Calculated properties

[revPBE] NbS2 (niobium disulphide), 2D sheet, +6% biaxial strain in its plane: density of states N(E) averaged over approximately EF ± 0.2 eV = 1.101 states/eV per atom, strain energy = 89.61 meV per atom, mean in-plane stress (σxx + σyy)/2 (negative in compression) = 6.550 N/m
[PBEsol] Si4C3Ge (Cm, monoclinic): density of states N(E) averaged over approximately EF ± 0.2 eV = 0.217 states/eV per atom
[PBEsol] TiWCB (R3m, rhombohedral), on the lattice of TiWCN: density of states N(E) averaged over approximately EF ± 0.2 eV = 0.348 states/eV per atom, average Fermi velocity = 4.736 10⁵ m/s
[LDA] Mn4HgPb (P-6m2, hexagonal) (remark: not the ground state): density of states N(E) averaged over approximately EF ± 0.2 eV = 0.953 states/eV per atom, spin polarisation near the Fermi level = -42.17 %, largest on-site spin moment = 3.369 μ_B
[LDA] PtPdNi2Si4 (Pm, monoclinic), +1% biaxial strain in the (010) plane: density of states N(E) averaged over approximately EF ± 0.2 eV = 0.326 states/eV per atom, strain energy = 1.499 meV per atom, average in-plane normal stress (+ tensile, − compressive) = 2.041 GPa
[LDA] LaPdSn (P-62m): density of states N(E) averaged over approximately EF ± 0.2 eV = 0.294 states/eV per atom
[PBEsol] gallium-I: density of states N(E) averaged over approximately EF ± 0.2 eV = 0.219 states/eV per atom
[LAK] InGaSe3 (R3c, rhombohedral) (remark: doubtful): density of states N(E) averaged over approximately EF ± 0.2 eV = 0.012 states/eV per atom
[LDA] Li2NbOsS6 (R-3, rhombohedral), at 8 GPa: density of states N(E) averaged over approximately EF ± 0.2 eV = 0.652 states/eV per atom
[PBE] TiFeCoNi (P4mm, tetragonal), on the lattice of TiFeCoPt: density of states N(E) averaged over approximately EF ± 0.2 eV = 0.932 states/eV per atom, average Fermi velocity = 1.933 10⁵ m/s, spin polarisation near the Fermi level = -64.75 %, largest on-site spin moment = 2.375 μ_B
[optB88-vdW] SnSi7 (P3m1, trigonal), -2% biaxial strain in the (0001) plane: density of states N(E) averaged over approximately EF ± 0.2 eV = 0.111 states/eV per atom
[LAK] LaRhGe3 (I4mm, tetragonal): density of states N(E) averaged over approximately EF ± 0.2 eV = 0.300 states/eV per atom